carbon solute at the Σ5 (310)[001] coincidence-site-lattice symmetric tilt boundary in bcc niobium (one solute atom per 0.86 nm²) was studied in RPBE (remark: the same calculation in r2SCAN missed its lab check; the two sides sheared, so it depends on the coverage), where its segregation energy from an interstitial site in bulk Nb (negative if bound) (most stable site) equals -1.01 eV.